Computed values

DFT (r2SCAN) predicts that Mg substituting for Si at the coincidence interface of Si-terminated CoSi2(111) with β-Si3N4(0001) (one solute atom per 0.49 nm², matched at 4:1 surface cells, rotated by 0°, Si3N4 strained by -1.2% and -1.2%) (remark: not checked against measurements; an idealized interface, with no sites tried inside the Si3N4; depends on the coverage, as the cell is narrow; the fracture surfaces are metastable; includes a transfer of charge that parted faces wouldn't have) has a ΔE$_{seg}$ (substitutional site in bulk CoSi$_{2}$ → Si$_{3}$N$_{4}$ fracture surface, < 0 if bound) of -1.54 eV.
hybrid DFT (HSE06) predicts that a normal Si–Si bond plus one extra H atom near the interface of SiO$_{2}$ with Si$_{0.5}$Ge$_{0.5}$(001) pseudomorphically strained to Si (Si$_{0.5}$Ge$_{0.5}$ side of interface 1, d = 1.6 Å) (remark: one site in one model; its depth differs with its charge) has a spin-only total magnetic moment of the supercell, charge state -1 of 0.00 Bohr magnetons, a shortest bond length of the H atom, to Si, charge state -1 of 1.526 Å and an IAO partial charge on H (charge state -1) of -0.20 e.
harmonic transition-state theory on rev-vdW-DF2 predicts that the reaction Rh(EtCp)* + O* → Rh(cyclo[C(CHCH3)CHCHCHCH])* + OH* on Rh(100) (remark: this method missed its lab check on barriers; the barrier may be too low, as DFT didn't follow the whole path) has a log10(k$_{f}$/s⁻¹) at 200 °C, per site at unit coverages of 4.1, a log10(k$_{f}$/s⁻¹) at 300 °C, per site at unit coverages of 5.6 and a log10(k$_{f}$/s⁻¹) at 400 °C, per site at unit coverages of 6.6.
PBE0-D3(BJ)//ωB97X-D3(BJ) predicts that the gas-phase adduct of Ti(NH$_{2}$)I$_{3}$ with NH$_{3}$ preceding protonolysis to Ti(NH$_{2}$)$_{2}$I$_{2}$ and HI (singlet state) (remark: not checked against measurements) has an enthalpy relative to the separated reactants at 298 K of -70.0 kJ/mol.
r²SCAN+rVV10 predicts that the etch step (*O)3SiF + HF(g) + NH3(g) → (*O)2SiF2 + *OH + NH3(g) (HF breaking the Si-O back bond, with NH3 as the proton's relay) on a-SiO$_{2}$ surface at a coverage of 4.1 F nm⁻² (cleavage of the 1.64 Å bond of the Si initially coordinated by F at 1.56 Å and O at 1.61, 1.62 and 1.64 Å, cell area 1.45 nm²) (remark: not checked against measurements; one patch of a glass that a learned potential made; one site of one small amorphous model; the surface is metastable, as it has a lower form) has a combined adsorption energy E$_{ads}$ of both molecules in the pre-reaction complex (negative if favourable) of -1.41 eV, a net energy change from isolated reactants to isolated products of -1.23 eV, a ΔE$_{rxn}$ (separated reactants → separated products, best site found) of -1.33 eV, a reaction energy before product desorption (relative to isolated reactants) of -2.07 eV and a desorption energy of the gas-phase product of 0.84 eV.
RPBE on rescaled r²SCAN geometries predicts that the bound Cl–vacancy pair, with the vacancy on the N site, in Ti$_{2}$AlN (P6$_{3}$/mmc) (Cl coordination: 6 Ti, incl. E$_{f}$(V_N) vs. elemental N, Cl source: HCl, H$_{2}$ released) (remark: not checked against measurements) has a heat of solution without zero-point correction of 5.22 eV and a dissolution energy with r2SCAN zero-point correction of 5.25 eV.
HSE06//r²SCAN+rVV10 gives a single Co adatom on monolayer h-BN under 3% of biaxial tension (remark: the same calculation in r2SCAN+rVV10 missed its lab check on barriers) a minimum activation energy for surface diffusion by hopping of 0.026 eV.
HSE06 ΔSCF on r²SCAN+rVV10 geometries gives an O atom (bonded to H and P; donating an H bond to O; one of 2 alike) of intact adsorbed BuPO3H2 on hydroxylated monoclinic ZrO2(-111), with 4.5 bridging OH per nm² (coverage 0.75 per nm²) (remark: its lab check passed, but had no case like this; at best metastable, as a reacted form is lower) an O 1s binding energy (referenced to the vacuum level of the adsorbate-free surface, calibrated to one measured line) of 537.34 eV and an O 1s binding energy shift relative to the substrate peak of 2.71 eV.
DD-PBE0 on HSE06 geometries gives the $\mathrm{Sr_{Hf}}$–$\mathrm{S_{O}}$ complex in monoclinic HfO$_{2}$ (charge +1, spin 1/2, on the O site with 3 Hf at a mean 2.08 Å, about C1 symmetry, nucleus: Hf with 6 O at 2.02 to 2.21 Å and 1 S at 2.49 Å, 2.49 Å from the atom with the most spin) (remark: this charge is never the stable one; the isotropic part lacks core polarization) an isotropic hyperfine coupling constant of ¹⁷⁷Hf of -11.5 MHz and a ¹⁷⁷Hf anisotropic hyperfine parameter b (A∥ = a + 2b) of -0.79 MHz.
RPBE on r²SCAN geometries predicts that the recoil ejection of InCl from the surface of reconstructed OH-terminated amorphous InGaZnO$_{4}$ after substitution of OH by Cl at an areal density of 3.4 nm⁻² (whole InCl group kicked along the outward surface normal, 4 In–O bonds to the surface, group's In atom 1.89 Å below the topmost atom, 1.16 nm² cell, 0 K) (remark: not checked against measurements; a learned potential made the glass) has a single-point removal energy of neutral InCl with no geometry optimization of 6.03 eV.
PBE0-D3(BJ)//ωB97X-D3(BJ) predicts that the product complex of the gas-phase protolysis Ti(N(CH3)2)3Cp + HI → Ti(N(CH3)2)3I + CpH (singlet state) (remark: not checked against measurements) has an enthalpy relative to the separated reactants at 298 K of -73.0 kJ/mol.
hybrid DFT (HSE06) gives oxygen-deficient, lanthanum-doped HfO$_{2}$ in the tetragonal P42/nmc structure (compensating vacancies on 1.56% of O sites, dopants on 6.25% of cation sites and filling one by one the adjacent cation layers stacked along b of the polar cell) (fully relaxed Hf$_{30}$La$_{2}$O$_{63}$ supercell) (remark: not checked against measurements; the tetragonal cell is distorted, and is tetragonal only on average) a minimum pseudocubic lattice parameter of 5.121 Å, an intermediate edge length of the pseudocubic cell of 5.137 Å and a longest edge of the pseudocubic cell of 5.164 Å.
HSE06 on r²SCAN geometries predicts that an O atom (bonded to 4 In; 3.32 Å from the defect) at interstitial H (charge -1; as a hydroxyl; nearest metals In at 2.5 Å, In at 2.6 Å, In at 2.8 Å, In at 2.8 Å and In at 3.0 Å) in amorphous In$_{2}$O$_{3}$ (remark: such values missed their lab check; a learned potential made the glass; it may ionize in a larger cell; metals trap two of the electrons, and in HSE06 such forms are almost never as stable as charge +1; includes a lasting rearrangement of the glass) has a ¹⁷O NMR quadrupolar coupling parameter C_Q of -1.89 MHz.
DFT-PBEsol predicts that the band of the C-C stretch of CH2 bonded to C and Si (mixed with the C-C stretch of CH3 bonded to C; rock of CH3 bonded to C; the lower in wavenumber of 2 such; one mode per cell) at the reacting site after the step O-H* + Si(nPr)Cl3 → O-Si(nPr)Cl2* + HCl on OH-terminated α-Al$_{2}$O$_{3}$(0001) with 15.3 bridging OH nm⁻² (computational cell 1.4 nm² in area) (remark: not checked against measurements; the product may have lower forms) has a surface-normal component of the infrared intensity per cell of 12 km/mol.
DFT (r2SCAN) gives a Ga atom (bonded to 4 O at 1.78 to 1.95 Å) in a-InGaO (In:Ga = 1:5) (defect-free, melt-quenched sample 6) (remark: such values missed their lab check; a learned potential made the glass) a gallium-71 quadrupolar coupling C_Q of 21.2 MHz and an asymmetry parameter of the nuclear quadrupole interaction of 0.82.
DFT (r2SCAN) predicts that an O atom (bonded to 2 In and 2 Zn at 1.95 to 2.24 Å) in a-InZnO (In:Zn = 2:1) (defect-free, melt-quenched sample 8) (remark: such values missed their lab check; a learned potential made the glass) has a ¹⁷O NMR quadrupolar coupling parameter C_Q of 1.79 MHz and an asymmetry parameter of the nuclear quadrupole interaction of 0.83.
harmonic transition-state theory on rev-vdW-DF2 predicts that the reaction N2H4* → 2 NH2* on Ir(111) precovered with 1.2 (EtCp) per nm² (1.61 nm² cell) (remark: this method missed its lab check on clean surfaces' barriers) has a base-10 logarithm of the forward reaction rate constant in s⁻¹ at 200 °C of 9.2, a base-10 logarithm of the forward reaction rate constant in s⁻¹ at 300 °C of 9.7, a base-10 logarithm of the forward reaction rate constant in s⁻¹ at 400 °C of 10.0 and a common logarithm of the rate constant of the back reaction in s⁻¹ per site, at 300 °C and unit coverages of 1.0.
ωB97M-V/SMD//B3LYP-D4 predicts that the aqueous cleavage of the Si-Si bond of SiH2-Si on an edge of a ten-atom cage cut from silicon and capped with H, as on a (100) face (a cluster model of silicon) by HF (3 further explicit waters, etchant at 1 mol/L, associative path) (remark: this method missed its lab check) has an electronic energy of the reactant complex relative to the isolated reactants of -20.4 kJ/mol, an E$_{el}$(TS1) − E$_{el}$(separated reactants) for Si–F bond formation with 2 H transfers of 23.9 kJ/mol, a first-intermediate (adduct) electronic energy relative to the free reactants of 24.4 kJ/mol, an electronic energy of the second intermediate (bond cleaved, new group on the central atom) relative to the separated reactants of 38.7 kJ/mol, a relative electronic energy of TS3 (H transfer, separated reactants set to zero) of 51.8 kJ/mol and an E$_{el}$(product complex) − E$_{el}$(separated reactants) of -76.7 kJ/mol.
RPBE on rescaled r²SCAN geometries gives a pair of Cu atoms, each substituting for Mo, in Mo (Im$\bar{3}$m) (108-site supercell, pair separation 3.24 Å, lattice-site separation 3.15 Å, 4 common host neighbors) (remark: the same calculation in r2SCAN missed its lab check on indium's pairs in Cu and Ag) an E$_{b}$ (positive if bound) of -0.031 eV.
DFT (LDA) gives perovskite KNbO3 ((111) film at 0% biaxial strain, space group R3m, pseudocubic axes a ≤ b ≤ c, single domain at 0 K and fixed strain) (remark: the same calculation in r2SCAN+rVV10 missed its lab check; functionals give different space groups; the cell is polar, so this may be a frozen ferroelectric's response) a mean static relative permittivity of 79.6, a static k value in the film thickness direction of 89.9, a static κ along the a axis of 87.8, a zero-frequency dielectric constant for E ∥ b of 75.5 and a static permittivity ε$_{c}$ of 75.5.
hybrid DFT (HSE06) gives Cu hopping between interstitial positions in anatase TiO$_{2}$ (I4$_{1}$/amd) (path: the lowest for long-range travel, charge +1) (remark: not checked against measurements) a lowest eigenvalue of the saddle-point elastic dipole tensor relative to the orientation-averaged ground state (positive for lattice expansion) of -3.7 eV, a second-largest eigenvalue of the migration dipole tensor P$_{sad}$ − ⟨P$_{gs}$⟩, ground state averaged over its orientations, positive sign for dilation of 2.3 eV and a largest principal value of the saddle-point elastic dipole tensor relative to the orientationally averaged ground-state dipole tensor (positive for lattice expansion) of 7.6 eV.
RPBE on r²SCAN geometries gives amorphous W$_{36}$Si$_{14}$N$_{50}$ with one added Mg atom (starting positions at the largest voids, after relaxation, mean over sites) (remark: not checked against measurements; a learned potential made the glass) a dissolution energy relative to bulk Mg of -1.16 eV.
DFT-PBEsol predicts that the band of the bend of OH bonded to Ga (the lower in wavenumber of 2 such; 2 modes per cell) at the reacting site after the step O-H* + MoO2Cl2 → O-MoO2Cl* + HCl on GaAs(110) passivated with one OH group on every outermost Ga and one H atom on every outermost As (computational cell 1.4 nm² in area) (remark: not checked against measurements; the product may have lower forms; rough, from few k-points) has an infrared intensity per cell, sum of the two in-plane polarizations of 870 km/mol.
DFT-PBEsol gives the band of the Ru-O stretch of O bonded to C and three Ru (2 modes per cell) at the reacting site after the step MeOH → OMe* + H* (MeOH dissociates at a bond to H) on Ru(0001), with a quarter layer of O in hcp hollows (2×2) (computational cell 1.0 nm² in area) (remark: not checked against measurements; the product may have lower forms) a surface-normal component of the infrared intensity per cell of 0.9 km/mol.